First-principles data

[HSE06 hybrid DFT] La4Te2SeS (P2/m): cell volume per atom = 30.1 Å³/atom
[vdW-DF3-opt1] Hf2Ru (110) (P4/mmm), 6.8 Å thick film: WF = 4.35 eV
[r2SCAN meta-GGA] Cd3Hg2Se5 (R3m), Cu substituting for Cd (site 3 of 3), 8.33% Cu (remark: doubtful): cell spin magnetic moment = 0.487 μ_B, highest spin magnetic moment among all atomic sites = 0.153 μ_B
[PET-MAD-S 1.6 (machine-learned potential)] InAlPSb (Pmc21), Sn substitutional on Sb, site fraction 1/8: energy of substitution = 0.78 eV
[GGA-PBEsol] CuIn, (10-10) thin film, t ≈ 11 Å, outermost In atoms replaced with Au: D(E) averaged from about 0.2 eV below to about 0.2 eV above E_F = 0.407 states/eV per atom
[r²SCAN+D3(BJ)] Ag8In2Sn (100) (C2/m), 14.3 Å thick film: WF = 4.24 eV
[v2-sregTM] SrMg2Pd (Cmcm): D(E) averaged from about 0.4 eV below to about 0.4 eV above E_F = 0.556 states/eV per atom
[r2SCAN meta-GGA] Pd2AgSn4 (R-3m), Sb substitutional on Sn (10-fold site), site fraction 1/16: D(E) averaged from about 0.4 eV below to about 0.4 eV above E_F = 0.366 states/eV per atom
[GGA-PBEsol] HfZrS2Te2, neutral Te vacancy in a sheet, 36-atom supercell, referenced to the pure elements: defect formation energy = 1.98 eV
[HSE06+D3] Ge3As2Sb (C2/m): average distance from Sb to its 3 nearest neighbors = 2.629 Å
[rVV10] W4STe7 (Pm), neutral S-on-Te antisite (site 5 of 7), 24-atom cell: calculated largest E_g near the Fermi energy = 0.578 eV, calculated energy of the lowest unoccupied state relative to the highest occupied state = 0.578 eV
[r2SCAN meta-GGA] RhCu2Al3 (11-20) (P-3m1), 4.2 Å thick film: calculated band gap = 0.00 eV
[r²SCAN+rVV10] Ti2MnRh2AuGa2 (P-4m2): cell volume per atom = 14.0 Å³/atom
[DFT-LDA] MgTa2Se2S2 (Pnnm) (remark: doubtful: it includes the strain energy of another functional's geometry): heat of formation = -1.17 eV atom⁻¹
[r2SCAN meta-GGA] ZrTi3N4 (I4/mmm): D(E) averaged from about 0.4 eV below to about 0.4 eV above E_F = 0.432 states/eV per atom
[r2SCAN meta-GGA] Sn2Si3C2Ge3 (I-4m2), Ga substitutional on Si (next to 4 C), site fraction 1/15: energy of substitution = -1.00 eV